Within DFT (r2SCAN), tetragonal CaRu₄B₄ (P4₂/nmc, #137) is found to have a permittivity at 633 nm (ε1) of -2.1 and a permittivity at 633 nm (ε2) of 23.